First-principles data

crystal & theory & interface separation energy [J/m2] & shortest interatomic distance across the interface [angstrom] & interfacial dipole [eV] \\
\hline
LaYO$_3$(100)/BeTe(100) & r²SCAN+rVV10 & 1.55 & 1.50 & -2.62 \\